{"compound": "MgSb4Se7", "space_group": "C2/m", "method": "r²SCAN+rVV10", "electrons per atom (filled shells, Sb 5s)": 1.9, "band centre from the valence band top (filled shells, Sb 5s) [eV]": -8.66, "electrons per atom (filled shells, Sb 5p)": 2.5, "electrons per atom (filled shells, Se 4p)": 4.6, "band centre from the valence band top (filled shells, Se 4p) [eV]": -2.88}
{"compound": "monoclinic CuH₄P₂O₆", "space_group": "No. 14", "method": "r²SCAN", "electrons per atom (filled shells, Cu 3d)": 9.2, "band centre from the valence band top (filled shells, Cu 3d) [eV]": -1.75, "electrons per atom (filled shells, H 1s)": 0.7, "band centre from the valence band top (filled shells, H 1s) [eV]": -5.65, "electrons per atom (filled shells, P 3p)": 1.5, "band centre from the valence band top (filled shells, P 3p) [eV]": -6.17}
{"compound": "orthorhombic Na₃BaSr₂Sb₂As", "space_group": "No. 38", "method": "r²SCAN+rVV10", "electrons per atom (filled shells, Ba 5p)": 6.0, "band centre from the valence band top (filled shells, Ba 5p) [eV]": -13.34, "electrons per atom (filled shells, Sb 5s)": 1.8, "band centre from the valence band top (filled shells, Sb 5s) [eV]": -7.92, "electrons per atom (filled shells, Sb 5p)": 4.9, "band centre from the valence band top (filled shells, Sb 5p) [eV]": -1.04}
{"compound": "Mg2InAl", "space_group": "I4/mmm", "method": "r²SCAN", "electrons per atom (filled shells, In 5s)": 1.4, "band centre from the Fermi level (filled shells, In 5s) [eV]": -5.72, "electrons per atom (filled shells, In 5p)": 2.9, "band centre from the Fermi level (filled shells, In 5p) [eV]": -3.16, "electrons per atom (filled shells, Al 3p)": 2.7, "band centre from the Fermi level (filled shells, Al 3p) [eV]": -3.00}
{"compound": "monoclinic KCaCdBr₅", "space_group": "No. 15", "method": "r²SCAN+rVV10", "electrons per atom (filled shells, K 3p)": 6.0, "band centre from the valence band top (filled shells, K 3p) [eV]": -11.92, "electrons per atom (filled shells, Cd 4d)": 10, "band centre from the valence band top (filled shells, Cd 4d) [eV]": -7.01, "electrons per atom (filled shells, Br 4p)": 5.7, "band centre from the valence band top (filled shells, Br 4p) [eV]": -1.13}
{"compound": "Lu2Si2O7", "space_group": "P43212", "method": "r²SCAN", "electrons per atom (filled shells, O 2p)": 5.1, "band centre from the valence band top (filled shells, O 2p) [eV]": -2.35}
{"compound": "CoRh5", "space_group": "P4/mmm", "method": "r²SCAN", "electrons per atom (filled shells, Co 3d)": 7.6, "band centre from the Fermi level (filled shells, Co 3d) [eV]": -3.00, "electrons per atom (filled shells, Rh 4d)": 8.2, "band centre from the Fermi level (filled shells, Rh 4d) [eV]": -3.08}
{"compound": "tetragonal Sc₅Cu₄In", "space_group": "No. 123", "method": "r²SCAN", "electrons per atom (filled shells, In 5p)": 2.6, "band centre from the Fermi level (filled shells, In 5p) [eV]": -2.60}
{"compound": "V4WRu5", "space_group": "P4/mmm", "method": "r²SCAN", "electrons per atom (filled shells, V 3d)": 3.8, "band centre from the Fermi level (filled shells, V 3d) [eV]": -2.87, "electrons per atom (filled shells, W 5d)": 4.8, "band centre from the Fermi level (filled shells, W 5d) [eV]": -2.90, "electrons per atom (filled shells, Ru 4d)": 7.3, "band centre from the Fermi level (filled shells, Ru 4d) [eV]": -3.54}
{"compound": "hexagonal SrBi₄Si₃O₁₃", "space_group": "No. 173", "method": "r²SCAN", "electrons per atom (filled shells, Bi 6s)": 1.8, "band centre from the valence band top (filled shells, Bi 6s) [eV]": -7.94, "electrons per atom (filled shells, Bi 6p)": 1.3, "band centre from the valence band top (filled shells, Bi 6p) [eV]": -3.72, "electrons per atom (filled shells, Si 3p)": 0.9, "band centre from the valence band top (filled shells, Si 3p) [eV]": -4.22}
{"compound": "trigonal PbBAsO₅", "space_group": "No. 144", "method": "r²SCAN", "electrons per atom (filled shells, As 4s)": 0.6, "band centre from the valence band top (filled shells, As 4s) [eV]": -9.00, "electrons per atom (filled shells, As 4p)": 1.2, "band centre from the valence band top (filled shells, As 4p) [eV]": -5.09, "electrons per atom (filled shells, O 2p)": 4.9, "band centre from the valence band top (filled shells, O 2p) [eV]": -3.02}
{"compound": "Sr2Ir3PtGe4", "space_group": "P-4m2", "method": "r²SCAN", "electrons per atom (filled shells, Ir 5d)": 8.2, "band centre from the Fermi level (filled shells, Ir 5d) [eV]": -2.95, "electrons per atom (filled shells, Pt 5d)": 9.0, "band centre from the Fermi level (filled shells, Pt 5d) [eV]": -4.09, "electrons per atom (filled shells, Ge 4s)": 1.5, "band centre from the Fermi level (filled shells, Ge 4s) [eV]": -9.31}
{"compound": "tetragonal Ni₉Sb₂As", "space_group": "No. 123", "method": "r²SCAN", "electrons per atom (filled shells, As 4s)": 1.7, "band centre from the Fermi level (filled shells, As 4s) [eV]": -12.77, "electrons per atom (filled shells, As 4p)": 3.7, "band centre from the Fermi level (filled shells, As 4p) [eV]": -5.78}
{"compound": "orthorhombic YZnAl₂", "space_group": "No. 63", "method": "r²SCAN", "electrons per atom (filled shells, Y 4d)": 2.4, "band centre from the Fermi level (filled shells, Y 4d) [eV]": -2.26, "electrons per atom (filled shells, Zn 3d)": 9.9, "band centre from the Fermi level (filled shells, Zn 3d) [eV]": -7.84, "electrons per atom (filled shells, Al 3p)": 2.5, "band centre from the Fermi level (filled shells, Al 3p) [eV]": -3.15}
{"compound": "triclinic C₁₈H₁₃N₃O₃", "space_group": "No. 2", "method": "r²SCAN+rVV10", "electrons per atom (filled shells, C 2p)": 2.7, "band centre from the valence band top (filled shells, C 2p) [eV]": -5.32, "electrons per atom (filled shells, H 1s)": 0.7, "band centre from the valence band top (filled shells, H 1s) [eV]": -6.43, "electrons per atom (filled shells, O 2p)": 4.4, "band centre from the valence band top (filled shells, O 2p) [eV]": -4.63}
{"compound": "orthorhombic Cu₅AuZnGa₂", "space_group": "No. 36", "method": "r²SCAN", "electrons per atom (filled shells, Cu 3d)": 9.8, "band centre from the Fermi level (filled shells, Cu 3d) [eV]": -3.26, "electrons per atom (filled shells, Au 5d)": 9.7, "band centre from the Fermi level (filled shells, Au 5d) [eV]": -5.23, "electrons per atom (filled shells, Zn 3d)": 10, "band centre from the Fermi level (filled shells, Zn 3d) [eV]": -7.48}